r²SCAN run on low-density amorphous InGaZnO₄ (4.75 g/cm³), Zn atom (bonded to 4 O; 3.67 Å from the defect) at an O vacancy (charge 0; the missing O was bonded to 1 In, 2 Ga and 1 Zn; nearest metals Ga at 1.6 Å, In at 2.1 Å, Ga at 2.2 Å, Zn at 2.5 Å and Ga at 2.9 Å) (remark: such values missed their lab check; a learned potential made the glass) finished: C_Q (e²qQ/h) of ⁶⁷Zn = 16.1 MHz, quadrupole asymmetry parameter η = 0.69